MnNi<sub>4</sub>Ga<sub>3</sub> intermetallic (R-3m), (10-11) slab, half a layer of Ni termination above Mn and, on the other side, half a layer of Ni termination above Ga, Ni, Ga, Ni and Ga by r2SCAN → mean surface energy 1.85 J/m², mean tensile surface stress averaged over directions 2.1 N/m
yttrium zirconium copper telluride (Y<sub>3</sub>Zr<sub>3</sub>CuTe<sub>2</sub>) (P-62m), (0001) slab, Zr<sub>3</sub>Te<sub>2</sub> termination above Y<sub>3</sub>Cu and, on the other side, Y<sub>3</sub>Cu termination above Zr<sub>3</sub>Te<sub>2</sub> by r2SCAN → mean surface energy 1.31 J/m², mean tensile surface stress averaged over directions 1.4 N/m
rocksalt SnAs (Fm-3m), (111) slab, As termination above Sn and, on the other side, Sn termination above As by r2SCAN → mean surface energy 0.30 J/m², mean tensile surface stress averaged over directions 0.0 N/m
C<sub>8</sub>H<sub>6</sub>Br<sub>2</sub>CdN<sub>4</sub> (Cmcm), (110) slab, 2 Br (out of CNBr<sub>2</sub>) termination above Cd and, on the other side, H termination above CN (out of CNBr<sub>2</sub>) and 2 N by r2SCAN+rVV10 → mean surface energy 0.32 J/m², filled surface states above valence top 0.38 eV, mean tensile surface stress averaged over directions 0.1 N/m
nickel silicide (NiSi<sub>64</sub>) (P-43m), (111) slab, 16 Si termination above 16 Si and Ni by r2SCAN → mean surface energy 1.62 J/m², mean tensile surface stress averaged over directions 0.4 N/m
YCu<sub>4</sub>Al<sub>8</sub> intermetallic (I4/mmm), (100) slab, Al termination above Al and 4 Cu and, on the other side, YAl<sub>4</sub> termination above Al by r2SCAN → mean surface energy 1.09 J/m², mean tensile surface stress averaged over directions 2.4 N/m
Zn2TeSe (Cm), (30-1) surface, ending in ZnTeSe (out of Zn3Te2Se2) over Zn and, on the other side, ending in Zn2TeSe (out of Zn3Te2Se2) over Zn by r2SCAN+rVV10 → mean surface energy 0.56 J/m², filled surface states above valence top 0.59 eV, empty surface states below conduction bottom 0.15 eV, mean tensile surface stress averaged over directions 0.4 N/m
intermetallic SmCu2In(100) slab (No. 225), 2 Cu termination above SmIn and, on the other side, SmIn termination above 2 Cu by r2SCAN → mean surface energy 1.26 J/m², mean tensile surface stress averaged over directions 1.7 N/m
titanium iron rhodium antimonide (Ti<sub>2</sub>FeRhSb<sub>2</sub>) (R3m), (10-11) slab, half a layer of Rh termination above Sb and, on the other side, half a layer of Rh termination above Ti by r2SCAN → mean surface energy 1.82 J/m², mean tensile surface stress averaged over directions 1.4 N/m
ordered Sn<sub>0.75</sub>Ge<sub>0.25</sub>Te (P4/mmm), (001) slab, SnTe termination above SnTe and GeTe and, on the other side, SnTe termination above GeTe by r2SCAN+rVV10 → mean surface energy 0.34 J/m², mean tensile surface stress averaged over directions -0.1 N/m
Mg4RhPd (P4/mmm), (001) surface, ending in Mg over Rh and, on the other side, ending in Mg over Pd by r2SCAN → mean surface energy 0.60 J/m², mean tensile surface stress averaged over directions 0.7 N/m
titanium niobium gallium carbide (TiNbGaC) (P-6m2), (10-10) slab, Ga (out of Ti<sub>2</sub>Ga) termination above 2 Nb (out of Nb<sub>2</sub>Ga) and 2 C and, on the other side, Ga (out of Nb<sub>2</sub>Ga) termination above 2 Ti (out of Ti<sub>2</sub>Ga) and 2 C by r2SCAN → mean surface energy 2.07 J/m², mean tensile surface stress averaged over directions 1.7 N/m
Zr5NiSb3 (P63/mcm), (0001) surface, ending in Zr (out of Zr2Ni) over Zr3Sb3 and, on the other side, ending in ZrNi (out of Zr2Ni) over Zr3Sb3 by r2SCAN → mean surface energy 1.43 J/m², mean tensile surface stress averaged over directions 1.8 N/m
Ba4Bi2O (I4mm), (112) surface, ending in half a plane of O over Bi by r2SCAN+rVV10 → mean surface energy 0.63 J/m², mean tensile surface stress averaged over directions 0.0 N/m
Sr8Mn2FeN8 (C2/m), (100) surface, ending in half a plane of Sr over N and Sr and, on the other side, ending in half a plane of Sr over SrN by r2SCAN → mean surface energy 0.93 J/m², mean tensile surface stress averaged over directions 0.5 N/m
scandium copper silicide (Sc<sub>3</sub>Cu<sub>4</sub>Si<sub>4</sub>) (Immm), (001) slab, Sc termination above 2 Cu and, on the other side, ScSi<sub>2</sub> termination above Sc by r2SCAN → mean surface energy 1.83 J/m², mean tensile surface stress averaged over directions 1.6 N/m
Ni5Ge (C2/m), (001) surface, ending in Ni over Ni, Ni, Ni and Ni and, on the other side, ending in Ge over Ni by r2SCAN → mean surface energy 2.05 J/m², mean tensile surface stress averaged over directions 2.4 N/m
La<sub>8</sub>Bi<sub>4</sub>SbTe<sub>3</sub> (R-3m), (10-11) slab, half a layer of Bi<sub>2</sub>Te<sub>2</sub> termination above 4 La by r2SCAN+rVV10 → mean surface energy 1.25 J/m², mean tensile surface stress averaged over directions 0.1 N/m
Ca2Mn3CuGe4 (P-4m2), (001) surface, ending in half a plane of Ca over Ge and 2 Mn and, on the other side, ending in half a plane of Ca over Ge and MnCu by r2SCAN → mean surface energy 1.17 J/m², mean tensile surface stress averaged over directions 0.7 N/m
ScNiPtCu intermetallic (Pmmm), (010) slab, NiCu termination above ScPt and, on the other side, ScPt termination above NiCu by r2SCAN → mean surface energy 1.88 J/m², mean tensile surface stress averaged over directions 2.2 N/m
yttrium carbide (Y<sub>3</sub>C<sub>4</sub>) (P4/mnc), (101) slab, YC termination above YC, C and YC and, on the other side, C termination above C by r2SCAN → mean surface energy 1.37 J/m², mean tensile surface stress averaged over directions 0.3 N/m
strontium rhodium gallium antimonide (Sr<sub>2</sub>Rh<sub>4</sub>GaSb<sub>3</sub>) (P-4m2), (100) slab, SrRh<sub>2</sub>Sb<sub>2</sub> termination above SrRh<sub>2</sub>GaSb and, on the other side, SrRh<sub>2</sub>GaSb termination above SrRh<sub>2</sub>Sb<sub>2</sub> by r2SCAN → mean surface energy 0.96 J/m², mean tensile surface stress averaged over directions 1.7 N/m
ordered Mg<sub>0.5</sub>Cd<sub>0.5</sub>Se (R3m), (01-18) slab, MgCdSe<sub>2</sub> termination above MgCdSe<sub>2</sub> by r2SCAN+rVV10 → mean surface energy 0.55 J/m², mean tensile surface stress averaged over directions 0.2 N/m
wurtz-stannite AgCd<sub>2</sub>GaSe<sub>4</sub>, (100) slab, AgGaSe<sub>2</sub> termination above Se and, on the other side, Se termination above 2 Cd by r2SCAN+rVV10 → mean surface energy 0.44 J/m², mean tensile surface stress averaged over directions 0.4 N/m
orthorhombic MnAl<sub>6</sub>, (001) slab, half a layer of Al termination above 2 Al and, on the other side, half a layer of Al termination above MnAl<sub>2</sub> by r2SCAN → mean surface energy 1.36 J/m², mean tensile surface stress averaged over directions 0.8 N/m
La<sub>2</sub>C<sub>2</sub>Cl (C2/c), (100) slab, La termination above C and, on the other side, Cl termination above La by r2SCAN → mean surface energy 0.67 J/m², mean tensile surface stress averaged over directions -0.1 N/m
CaPd3O4 (Pm-3n), (110) surface, ending in CaO2 over Pd and, on the other side, ending in Pd over PdO2 by r2SCAN → mean surface energy 1.84 J/m², mean tensile surface stress averaged over directions 2.4 N/m
strontium iridium phosphide (SrIrP) (P2<sub>1</sub>3), (110) slab, 2 Sr termination above SrIrP and, on the other side, SrIrP termination above IrP by r2SCAN → mean surface energy 1.22 J/m², mean tensile surface stress averaged over directions 0.1 N/m
barium hafnium sulfide (BaHf<sub>4</sub>S<sub>8</sub>) (R-3m), (0001) slab, 4 S termination above 4 Hf and, on the other side, Ba termination above 4 S by r2SCAN+rVV10 → mean surface energy 0.50 J/m², mean tensile surface stress averaged over directions -0.1 N/m
LaScRh<sub>2</sub>Ga<sub>2</sub> intermetallic (P-3m1), (0001) slab, La termination above Ga and, on the other side, Ga termination above Rh by r2SCAN → mean surface energy 1.32 J/m², mean tensile surface stress averaged over directions 0.2 N/m
Ba<sub>9</sub>In<sub>4</sub> intermetallic (I4/m), (110) slab, Ba termination above In by r2SCAN → mean surface energy 0.45 J/m², mean tensile surface stress averaged over directions 0.1 N/m
zirconium telluride (Zr<sub>3</sub>Te) (I-4), (101) slab, Zr termination above Zr and Zr and, on the other side, Te termination above Te and Zr by r2SCAN → mean surface energy 1.28 J/m², mean tensile surface stress averaged over directions 2.0 N/m